DFT results

SnF4 (I4/mmm), sheet, 4 layers by HSE06@PBE → ionization potential 12.60 eV
CHf5N4 (R-3m) by DFT-PBE → lattice constant a 3.230 Å, lattice constant c 39.53 Å
pyrite iridium(IV) oxide(110), 6.9-Å-thick slab by DFT (r2SCAN) → work function 5.32 eV
AlB6InN4P4 (Pm) by PET-MAD-S 1.6+D3(BJ) (machine-learned potential) → volume 13.3 Å³ per atom
HfZrS3Te (Cm), sheet, 5 layers by DFT (LDA) → density of states within about 0.2 eV of the Fermi level 0.117 states/eV per atom
Fe2H2TiZr(010) (Amm2), 6.0-Å-thick slab by DFT-PBE → work function 3.49 eV
fct iron platinum(110), 3.8-Å-thick slab by DFT-PBE → net moment 1.78 μB per atom
FeMnP2S6 (C2) by DFT (LDA) → net moment 0.78 μB per atom
IrMo(11-20) (P-6m2), 5.5-Å-thick slab by SCAN (remark: doubtful: it includes the strain energy of another functional's geometry) → surface energy 3.07 J/m²
AsBr2KSn2(11-20) (P-6m2), 6.3-Å-thick slab by hybrid DFT (HSE06) → calculated smallest direct gap 0.739 eV
CsCl-type AgMg by DFT-PBEsol → Drude plasma energy (mean over directions) 8.514 eV, resistivity times mean free path, ρλ (mean over directions) 9.128 10⁻¹⁶ Ω m², Poisson's ratio (Hill average) 0.311, longitudinal speed of sound in a polycrystal 4.312 km/s, transverse speed of sound in a polycrystal 2.257 km/s, elastic Debye temperature 288.6 K
NbMoN2 (P63/mmc), C substituting for N, 1 in 16 by DFT-PBE → lattice constant a 2.895 Å, lattice constant c 11.56 Å, mean distance from the doped site to its 6 nearest neighbours 2.206 Å, change in volume per atom 0.249 %